| formula | space group | theory | remark | result |
|---|---|---|---|---|
| PuBr3-type americium(III) bromide | - | r2SCAN+rVV10 | - | Am local moment 5.89 μ_B |
| BaGaB4O8(OH)·H2O | C2/c | r²SCAN | - | electron effective mass at 5° from c* 0.53 m_e; m_e* along b 0.57 m_e; electron effective mass m_e* at 5° from a 0.61 m_e |
| LaMgZnIn₂ | I4̄m2 | r²SCAN | - | imaginary dielectric function ε_2 (interband only) at 3 eV 14; imaginary dielectric function ε_2 (interband only) at 5 eV 5.5 |
| SrCaMnSe₃ | Pnma | r2SCAN+rVV10 | - | mean atomic volume 25.6 Å³ per atom |
| In₁₀SnS₁₄ | Pm | r²SCAN | - | theoretical direct-gap volume deformation potential a_V 1.92 eV; bulk modulus −V(∂P/∂V) 39.2 GPa |
| La₂PH₃ | P3̄m1 | r²SCAN | - | nearest-neighbour La–H distance 2.45 Å; smallest hydrogen–hydrogen separation d_min 2.55 Å; nearest-neighbour La–P distance 2.99 Å |
| LiCe3S6 | Cmc21 | r2SCAN shifted to the HSE06 gap | - | RI at 589 nm (along a) 3.11; refractive index along the b axis at 589 nm 3.27; refractive index at 589 nm for light polarized along c 3.01 |
| Sr₂Pd₂Sn | C2/c | r²SCAN | - | DOS(E_F) (with SOC) 0.64 per eV per atom |
| V₂FeB₂ | Immm | r²SCAN | - | enthalpy of formation -0.61 eV/atom |
| molybdenum diarsenide (MoAs₂) | C2/m | r²SCAN | - | second-order elastic constant C46 29.1 GPa |
| LaMnNi₄ | Cmmm | r²SCAN | - | perceptual lightness L* 80; CIE a* 2; b* 1; CIE 1976 a,b chroma 2 |
| Ba₂AuF₆ | Cmce | r²SCAN | - | total magnetic moment per atom 0.11 μB/atom |
| Li6Co2O7 | P-1 | r2SCAN+U | - | theoretical energy gap 1.14 eV |
| C₂H₉N₄NaO₃S | P1̄ | r2SCAN+rVV10 | - | avg. Bader charge (Na) 0.89 e; avg. Bader charge (C) 0.52 e; avg. Bader charge (O) -1.26 e; avg. Bader charge (N) -0.46 e; avg. Bader charge (H) 0.43 e; avg. Bader charge (S) -0.18 e |
| Rb2SrNpO4 | P2/m | r2SCAN+U | - | mean atomic volume 18.7 Å³ per atom |
| CsCeHgTe₃ | Cmcm | r2SCAN+rVV10 | - | nearest-neighbour Hg–Te distance 2.80 Å; nearest-neighbour Ce–Te distance 3.20 Å; nearest-neighbour Cs–Te distance 3.81 Å |
| LiCa₃P₂H | Pnma | r²SCAN | - | energy separation ΔE to the next valence band 0.00 eV |
| Ba₂Sr₂Au | P4/mmm | r²SCAN | - | mean atomic volume 51.4 Å³ per atom |
| Hf2NiGa3 | Cm | r²SCAN | - | σ_abs/V for a small spherical nanoparticle in water at λ = 400–700 nm 13 μm²/μm³; σ_abs/V for a small spherical nanoparticle in water at λ = 700–1350 nm 5.7 μm²/μm³ |
| Am(OH)3 | P63/m | HSE | - | theoretical energy gap 3.33 eV |
| Sc₂RhIn | P4/mmm | r²SCAN | metallic, and in good metals electrons carry most of the heat | bulk modulus divided by modulus of rigidity 2.52; longitudinal acoustic velocity 4.69 km s⁻¹; transverse acoustic velocity 2.39 km s⁻¹; v_m 2.68 km s⁻¹; Debye temperature θ_D 296 K; κ_min 0.73 W/(m K) |
| MgCoRh₂N | P4/mmm | r²SCAN | - | ε_1 at 633 nm -8.5; ε″(633 nm) 18 |
| V₅Ge₂Si | I4/mcm | r²SCAN | - | resistivity × MFP, worst axis 51.8 ×10⁻¹⁶ Ω m² |
| MnIrGe | P6̄2m | r²SCAN | - | mean atomic volume 15.0 Å³ per atom |